{"formula": "trigonal Lu2CAt2", "sg": "P-3m1, no. 164", "case": "2D sheet, 3 layers", "xc": "r²SCAN+D3(BJ)", "ionization energy [eV]": 4.36}
{"formula": "monoclinic tungsten diphosphide", "case": "Ag dopant on a W site (Ag_W), 10% Ag", "xc": "r²SCAN+SOC", "density of states within about 0.4 eV of the Fermi level [states/eV per atom]": 0.352}
{"formula": "orthorhombic Cs2Sb (010) surface", "sg": "Pnma, no. 62", "case": "9.5 Å film", "xc": "r²SCAN+D3(BJ)-ATM", "remark": "doubtful: the k-mesh, or the interpolation on it, may be too coarse", "ionization energy [eV]": 1.64}
{"formula": "monoclinic Rh2In9 (001) surface", "sg": "P2_1/c, no. 14", "case": "14.5 Å film", "xc": "DFT (r2SCAN)", "surface energy [J/m²]": 0.80}
{"formula": "Ta3WCu4Al4", "sg": "Cm", "case": "Nb substituting for Ta (next to 7 Al, 5 Cu, 1 Ta and 3 W), 1 in 9", "xc": "MACE-MPA-0 (machine-learned potential)", "substitution energy [eV]": -0.07}
{"formula": "HfTeSe4", "sg": "C2/m", "case": "neutral Te vacancy, 36-atom cell, from the pure elements", "xc": "r²SCAN+D3(BJ)", "remark": "doubtful: the cell, or its vacuum, may be too small for this result", "formation energy [eV]": 1.45}
{"formula": "orthorhombic U2TlSe6 (100) surface", "sg": "Immm, no. 71", "case": "3.9 Å film", "xc": "DFT (PBEsol)", "remark": "doubtful", "magnetic moment [μB per atom]": 0.43}
{"formula": "trigonal Pt5S5Se3Te2", "sg": "P3m1, no. 156", "xc": "HSE12s", "density of states within about 0.4 eV of the Fermi level [states/eV per atom]": 0.187}